DFT results

transition-state theory on optB88-vdW//r2SCAN+rVV10 (no better than guessing on published processes) predicts that the initial uptake of bis(ethylbenzene)molybdenum after the inhibitor butanal (100 Pa; a full layer wherever it stays) on bare Mo(110) versus amorphous SiO2 with 4.1 OH per nm² (precursor at 10 Pa) (remark: r2SCAN+rVV10 missed its lab check on sticking probabilities; first steps on ideal surfaces, not a film's selectivity; one patch of a glass that a learned potential made; the limits are for a further step that takes 1 s or no time; the slab has a lower form; this approach missed its lab check on selectivity; uptake on Mo(110) may be too high; uptake on SiO2 is rough) has a log10 uptake-rate ratio, Mo(110) over SiO2, at 150 °C (lower bound) of -30.9, a log10 uptake-rate ratio, Mo(110) over SiO2, at 250 °C (lower bound) of -24.2, a log10 uptake-rate ratio, Mo(110) over SiO2, at 350 °C (lower bound) of -20.3, an upper end of the range of log10(rate on Mo(110) / rate on SiO2) for uptake at 150 °C of -27.7, an upper end of the range of log10(rate on Mo(110) / rate on SiO2) for uptake at 250 °C of -19.9 and an upper end of the range of log10(rate on Mo(110) / rate on SiO2) for uptake at 350 °C of -14.5.